First-principles data

| crystal | symmetry | theory | calculated band gap Eg [eV] |
|---|---|---|---|
| La8 Pd9 Se12 | I-42d, No. 122 | DFT-HSE06 | 1.97 |
| Al3 Ca1 Ga1 O7 | C2, No. 5 | DFT-HSE06 | 5.42 |
| C6 Sc6 U1 | R-3, No. 148 | DFT-HSE06 | 0.72 |
| Mg1 O6 Zn5 | Cmc2_1, No. 36 | DFT-HSE06 | 2.84 |
| Ba1 Ge2 La9 S8 | P4/nmm, No. 129 | DFT-r2SCAN | 0.00 |
| C1 S2 Ta2 | P321, No. 150 | DFT-HSE06 | 0.00 |
| Na3ScBr6 | P21/c | DFT-HSE06 | 4.58 |
| S1 Te1 W1 | Pnnm, No. 58 | DD-RSH-CAM with spin-orbit coupling | 1.00 |